{"compound": "Co occupying W sites at the coincidence-lattice interface of tetragonal WSi2(110) against Ti-terminated TiN(111)", "system": "solute occupying the most open W site, one per 0.71 nm², surface cells matched 4:9, rotated by 0.2°, TiN strained 1.2% and 0.4%", "method": "r2SCAN", "remark": "not checked against measurements; an idealized interface, with no sites tried inside the TiN", "energy change on moving the solute from a substitutional site in bulk WSi2 to the segregation site [eV]": -2.04}